DFT results

W₃MoSe₁₂ (P4, #75); PBE+D3(BJ) (remark: doubtful: the cell and its end members may not have kept one structure); formation energy referenced to the P4/ncc phases of WSe₃ and MoSe₃: -0.270 meV atom⁻¹